Calculated properties

compound; space group; system; theory; remark; result
η-AuSn4; Ccce; +1.6% uniaxial strain along [001]; r²SCAN; -; "N(E) within ~0.2 eV of E_F 0.410 states/eV per atom; strain-induced change in total energy 1.642 meV/atom; uniaxial stress (tension positive) 1.172 GPa"
ordered LiGaSe1.5Te0.5; C2; -2% biaxial strain in the (010) plane; r²SCAN; without LO-TO splitting; top zone-centre optical mode 350 cm⁻¹